Simulation summary

When ZrO2, tetragonal, S.G. P42/nmc, cation sites 6.25% Ba and 12.5% Ta (stress-free, one quasi-random Zr26Ta4Ba2O64 cell) is calculated with HSE (remark: the same calculation in r2SCAN+rVV10 missed its lab check; the tetragonal cell is distorted, and is tetragonal only on average), the mean static permittivity (at fixed strain) is 31.4, the lowest principal static permittivity (at fixed strain) is 30.1, the middle principal static permittivity (at fixed strain) is 31.2 and the highest principal static permittivity (at fixed strain) is 33.0.

When polar orthorhombic HfO2 (space group 29) with cation-site Ba at 6.25% and compensating O vacancies on 3.12% of the O sublattice ((111) film at -2% biaxial strain, one quasi-random Hf30Ba2O62 cell) is calculated with r2SCAN+rVV10 (remark: not checked against measurements), the mean static permittivity (at fixed strain) is 20.8, the static permittivity normal to the film (at fixed strain) is 23.3, the mean optical permittivity is 4.71, the static permittivity along the long axis a (at fixed strain) is 18.9, the static permittivity along b (at fixed strain) is 20.2 and the static permittivity along the polar axis c (at fixed strain) is 23.3.